First-principles data

According to DFT-PBEsol, ErCr₂Ga₂ (space group #139) has a V/N of 16.6 Å³ per atom.
According to SCAN0, NaClF (space group #139) (+0.8% biaxial strain parallel to (110)) has a calculated E_gap of 4.58 eV.
According to DFT-r2SCAN, BaScPd₂Sb₂ (space group #164) has an average DOS within approximately ±0.2 eV of the Fermi level of 0.380 states/eV per atom.
According to DFT-PBEsol, Ca₄Mn₄P₄CN₃ (space group #107) has a density of 4.254 g/cm³, an average nearest-neighbor distance ⟨dNN⟩ of 1.986 Å, a cell length a of 5.099 Å, a unit-cell edge length c of 16.75 Å and an avg. NN distance at the Mn site (4 neighbors) of 2.246 Å.
According to rev-vdW-DF2, Ni₅AlSe₂ (space group #139) (+0.75% biaxial strain parallel to (001)) has a V/N of 14.6 Å³ per atom.
According to mBEEF, Fe3Pd3Mn2 (space group Pmmm) (remark: not the ground state) has an average DOS within approximately ±0.2 eV of the Fermi level of 0.604 states/eV per atom, a spin polarization near the Fermi level of -57.63 % and a highest spin moment of any atom of 4.035 μB.
According to DFT-PBEsol, V₆GaIr (space group #200) has a calculated E_gap of 0.00 eV.
According to r²SCAN+D3(BJ), post-perovskite magnesium metasilicate (ε = +2.4% along [100], all other strain components zero) (remark: doubtful) has a directionally averaged hole effective mass (harmonic mean) of 1.572 m_0.
At the optPBE-vdW level, CePd2In (space group Fm-3m) (remark: without LO-TO splitting) shows a top zone-centre optical mode of 130 cm^-1.
According to DFT-PBEsol, Fr₃KBr₄ (space group #65) (-3% strain applied along the [010] axis) has an E_strain of 4.674 meV per atom and a σ (uniaxial, tension positive) of -1.122 GPa.
According to DFT-r2SCAN, TiCr₅Tl₂ (space group #115) has an E_f of 0.70 eV atom⁻¹.
At the rVV10 level, monoclinic benzene (C₆H₆) (space group #14) shows a softest optical mode frequency at q = 0 (negative if unstable) of 41.05 cm^-1.
According to DFT-PBEsol, Hf₂IrAl₅ (space group #12) has a softest optical mode frequency at q = 0 (negative if unstable) of -68.85 cm^-1.
According to rMS-RPBEl, Lu₃ScSb₄ (space group #221) (ε = +3% along [111], all other strain components zero) (remark: doubtful) has an extinction coefficient k at 589 nm of 2.176.
According to rev-vdW-DF2, HfNbCS (space group #186) has an average DOS within approximately ±0.4 eV of the Fermi level of 0.357 states/eV per atom.
At the HSE12 level, A15 Nb₃Au (+3% biaxial strain parallel to (111)) shows a calculated E_gap of 0.00 eV. Experimentally, unstrained Nb3Au (A15, Pm-3n) has a band gap of 0 eV (a metal, no gap).
According to SG4, cubic perovskite strontium stannate (-1.5% biaxial strain parallel to (111)) has an effective mass of electrons of 0.21 m_0.
At the DFT-HSE06 level, YNi₄Ga₂Al (space group #166) shows a V/N of 14.3 Å³ per atom.
At the rev-vdW-DF2 level, niobium trisulfide-I (-1.6% biaxial strain parallel to (001)) shows a V/N of 18.6 Å³ per atom.
At the r²SCAN+rVV10 level, Ta3Mo5 (space group Imm2) (at 4 GPa) shows an average DOS within approximately ±0.2 eV of the Fermi level of 0.462 states/eV per atom.
According to DFT-PBEsol, zirconium silicon selenide (space group #129) has an E_f of -1.18 eV atom⁻¹.
According to GAM, La₂NiGaO₆ (space group #12) (alternating spin-up and spin-down (110) planes) (remark: doubtful: it includes the strain energy of another functional's geometry) has a relative energy E_rel (FM-initialized state taken as zero) of -0.69 meV per Ni atom.
At the rVV10 level, FeSn₂C₆P₆ (space group #162) shows a density of 2.771 g/cm³, an average nearest-neighbor distance ⟨dNN⟩ of 1.807 Å, a cell length a of 7.637 Å, a unit-cell edge length c of 6.540 Å and an avg. NN distance at the Sn site (6 neighbors) of 2.903 Å.
According to DFT-HSE06, CdWF₆ (space group #148) has a calculated minimum direct band gap of 0.873 eV.